Simulation summary

* Ga7P3As2Sb2 (No. 160): DFT-PBEsol (remark: without LO-TO splitting) highest Γ-point phonon frequency 361 1/cm
* ordered SiSe0.5S1.5 (No. 5): DFT-PBEsol harmonic average of the effective mass of holes over crystal directions 1.069 m_0, polycrystalline shear modulus in the Voigt-Reuss-Hill approximation 18.24 GPa, VRH Young's modulus 44.31 GPa, largest normal-mode wavenumber at the simulation cell's Brillouin-zone center 533.1 1/cm, SiS2–SiSe2 mixing energy (I-42d endmembers as reference) 4.942 meV/atom, ν_VRH 0.214
* Sr4ZnIn (No. 123): DFT-r2SCAN electronic density of states near the Fermi level (within about 0.2 eV) 0.766 states/eV per atom
* MnSb2 (No. 140): DFT (LDA) (remark: doubtful) spin polarization ratio near the Fermi energy 0.02 %